According to rVV10, Pb2Bi2S3Po2 in P-3m1, trigonal (remark: doubtful: the gap is so narrow that the bands may be inverted) has a hole effective mass (harmonic mean over directions) of 0.105 m_0.